First-principles data

[HSE06 hybrid DFT] dangling bond on a silicon atom with two nitrogen and one oxygen nearest neighbors, in the vicinity of the Si4O5N2/Si(001) interface, 1.9 Å into the amorphous Si4O5N2 from interface 1, total charge 0, reaction: Si• + HF → Si-F + H (remark: one path at one site in one model; the bonds that change differ from those named; the released atom ends up bonded, not free; may include a change elsewhere in the stack; not checked against measurements): forward barrier height = 1.10 eV